Simulation summary

r2SCAN, initial state alone run on chalcopyrite BeSiAs2, element: Si finished: site-averaged Si 2p3/2 BE (initial-state approximation) = 99.83 eV, site-to-site spread (max − min) of Si 2p3/2 binding energies in the initial-state approximation = 0.00 eV